## matlockite-type BaFI in P4/nmm, -1.5% uniaxial strain along [110]
PBE results
remark: without LO-TO splitting
highest phonon wavenumber at q = 0 (without LO–TO splitting): 245 cm⁻¹

## GeNi3PtSi3 in Pm
MACE-MPA-0 (machine-learned potential) results
remark: without LO-TO splitting
highest phonon wavenumber at q = 0 (without LO–TO splitting): 362 cm⁻¹

## Cd2SeTe in P3m1, +3% biaxial strain in the (0001) plane
PET-MAD-S 1.6 (machine-learned potential) results
remark: without LO-TO splitting
highest phonon wavenumber at q = 0 (without LO–TO splitting): 164 cm⁻¹

## TaV4Si3 in I4/mcm
PET-OMAD-S (machine-learned potential) results
remark: without LO-TO splitting
highest phonon wavenumber at q = 0 (without LO–TO splitting): 489 cm⁻¹

## CdMgO4Pb2 in Pm, strained +5.4% in shear between [001] and [010]
PBE results
remark: without LO-TO splitting
highest phonon wavenumber at q = 0 (without LO–TO splitting): 558 cm⁻¹

## Ga5S2Te3 in I4/mmm
PET-OMAD-S (machine-learned potential) results
remark: without LO-TO splitting
highest phonon wavenumber at q = 0 (without LO–TO splitting): 245 cm⁻¹

## InSeTeTl in Ima2
PBE results
remark: without LO-TO splitting
highest phonon wavenumber at q = 0 (without LO–TO splitting): 203 cm⁻¹

## CrN3TiZr in P3m1
MACE-MPA-0 (machine-learned potential) results
remark: not the ground state; without LO-TO splitting
highest phonon wavenumber at q = 0 (without LO–TO splitting): 483 cm⁻¹

## AgCl4In in C2/m, biaxial ε∥ = +1.5%, (100) plane
PBE+D3(BJ) results
remark: without LO-TO splitting
highest phonon wavenumber at q = 0 (without LO–TO splitting): 276 cm⁻¹

## D022 Al3Nb in I4/mmm, biaxial ε∥ = +1.5%, (001) plane
PBEsol results
remark: without LO-TO splitting
highest phonon wavenumber at q = 0 (without LO–TO splitting): 338 cm⁻¹

## Cd3S4Zn in P3m1
rev-vdW-DF2 results
remark: without LO-TO splitting
highest phonon wavenumber at q = 0 (without LO–TO splitting): 315 cm⁻¹

## CdZnSSe in Pmm2, +2.25% biaxial strain in the (100) plane, other dimensions held
PBEsol results
remark: without LO-TO splitting
highest phonon wavenumber at q = 0 (without LO–TO splitting): 253 cm⁻¹